ErFe4Al8 (I4/mmm): theory against experiment

Lattice constant a. Calculations give 8.677 Å with GGA-PBE. Experiment gives 8.73 Å (ThMn12 type, X-ray diffraction).

Lattice constant c. Calculations give 5.016 Å with GGA-PBE. In the lab it is 5.04 Å (ThMn12 type, X-ray diffraction).